Calculated properties

Calculations on atomic iodine adsorbed on the (0001) surface of Ru (P6₃/mmc, #194) ((01-19) vicinal slab, no reconstruction, alternating A/B steps, avg. terrace width 10.5 Å, coverage: 1 I per 8.1 Å of step, site: hcp at B step (close-packed, triangular microfacet), I-Ru bonds: 1 edge + 2 terrace) with DFT (PBEsol) yield a Δz above the unrelaxed step-edge atoms of 2.11 Å, an in-plane offset Δx from the unrelaxed step edge in the step-down direction of -1.47 Å and a shortest iodine-ruthenium distance of 2.67 Å. Calculations on the reaction Hf-O + H2 → Hf-H + H-O of one molecule with one Hf-O bond in amorphous Hf2Si2O5N2 (at one 1.96 Å bond picked for a low transition state, with the attacked Hf bonded to 4 O and 2 N, and the leaving O to 1 Si and 1 Hf at an angle of 131° to the bond) with r2SCAN+rVV10 (remark: barely checked against measurements; a learned potential made the glass; probably about 0.2 eV too low, to judge by coupled cluster on molecules; the search is unsure in glasses with a metal; the attacked bond doesn't fully break) yield a ΔE‡ (relative to the separated gas molecule and glass) of 0.97 eV and an activation energy Ea from the lowest-energy pre-reaction state at the bond of 0.73 eV. With r2SCAN on HSE06 geometries, we obtain for B_Al–Li_Al in AlN (charge -1, spin 1/2, about C1 symmetry, nucleus: Al with 4 N at 1.87 to 1.95 Å, 1.95 Å from the atom with the most spin) (remark: the isotropic part lacks core polarization) a ²⁷Al Fermi contact coupling A_iso of -26.4 MHz and a ²⁷Al anisotropic hyperfine constant b (A∥ = a + 2b) of 0.60 MHz. With r2SCAN+rVV10, we obtain for a gain peak (mostly the antisymmetric C-H stretch of CH3 bonded to C) in the infrared difference spectrum (after less before, reacting groups only, field normal to the surface, 20 cm-1 line width) of the step O-H* + GaEt3 → O-GaEt2* + C2H6 on hydroxylated monoclinic HfO₂(-111) with terminal and bridging OH densities of 2.3 and 2.3 nm⁻² respectively (1.3 nm² per periodic cell) (remark: not checked against measurements; the product may have lower forms) an increase in infrared intensity per cell (equivalent single line of the same height) of 39 km/mol.